| Crystal | Case | Method | Remark | Result |
|---|---|---|---|---|
| surface reaction Al(CH₃)BrCl* → Al(CH₃)Cl* + Br* on the Al-terminated γ-TiAl(110) surface | - | RPBE//rev-vdW-DF2 | this method puts whole depositions too far uphill | Δ_rE for separately adsorbed species 0.07 eV |
| a-Si₃N₄ with 4.3 NH₂ and 4.3 NH groups per nm² after chemisorption of Mo(cht)(CO)₃ as Mo(cht)(CO)₂* with loss of CO | reaction Mo(cht)(CO)2* + H2 → MoH(cht)(CO)2* + H* (with that H on an atom that held the fragment), 1.16 nm² supercell | r²SCAN+rVV10 | not checked against measurements; its edge-sharing tetrahedra may be unusually reactive; one patch of a glass that a learned potential made; other bonds change too; the reference surface relaxed to a lower form; the slab has a lower form | reaction energy from the separated reactants to the adsorbed products 0.46 eV |